compound, symmetry, case, expt., theory, remark, enthalpy of formation [eV/atom]
HfVSSe3, P3m1, -, -, PET-OMat-S (machine-learned potential), doubtful: it includes the strain energy of another functional's geometry, -1.01
CeNiAs, P63/mmc, -, -, PBE, doubtful: it includes the strain energy of another functional's geometry, -1.01
PbCd4Se5, C2/m, -, -, PBEsol, -, -0.50
MgTe, F-43m, -, MgTe (phase not stated): formation enthalpy = -50 kcal/mol (298 K), MACE-MPA-0 (machine-learned potential), -, -0.90
WSeO6, Fm-3m, -, -, LDA, -, -1.19
WC-type NbN, P-6m2, -, NbN (phase not stated): formation enthalpy = -237.42 kJ/mol (298 K), SevenNet-l3i5 (machine-learned potential), -, -1.11
ordered Pd2Ge0.5Si0.5, C2/m, -, -, PET-OMat-S (machine-learned potential), doubtful, -0.54
PtNi2GeSi2, Pmm2, -, -, PBEsol, -, -0.43
BaTi3O6, P4/mmm, -, -, PBE, -, -2.66
TaNbC, P3m1, P3m1 order with 33% unlike pairs, -, r2SCAN, -, -0.68
ordered Mg0.5Hg0.5O, P3m1, -, -, PBEsol, -, -1.65
PrFe3In2, P6/mmm, -, -, PBE, -, 0.05
SiCO4, P21, -, -, PBE, doubtful: it includes the strain energy of another functional's geometry, -1.79
InB2As3, P-3m1, -, -, LDA, doubtful: it includes the strain energy of another functional's geometry, 0.26
ScHf2TaO8, I-4, -, -, PBEsol, -, -3.43
Ca2ScNbO6, P4/mmm, -, -, r2SCAN, doubtful: it includes the strain energy of another functional's geometry, -3.29